Calculated properties

When ordered In0.75Ga0.25N (P3m1) is calculated with PET-OMAD-S (machine-learned potential), the formation enthalpy is -0.1 eV/atom.

We ran DFT (PBE) on In2GaAs2Sb (P-3m1) ((0001) in-plane biaxial strain of -2.4%) and found that its calculated bandgap is 0.0 eV.